Simulation summary

one V atom on free-standing graphene with a six-atom hole (one ring) whose 6 rim atoms each carry one F was studied in rev-vdW-DF2 on r²SCAN+rVV10 geometries (remark: not checked against measurements; leaving the opening costs more; a lower state that displaces an atom of the sheet isn't counted), where its barrier to pass through the sheet from its deepest site equals 0.26 eV.

one Hf atom on a free-standing 1H-MoTe₂ monolayer with a top-bottom Te vacancy pair at the closest possible separation was studied in HSE06+rVV10 on r²SCAN+rVV10 geometries (remark: not checked against measurements; the saddle is unconfirmed; leaving the opening costs more; at its deepest site the atom has taken the place of one Mo, which it pushed off), where its barrier to pass through the sheet from its deepest site equals 1.60 eV.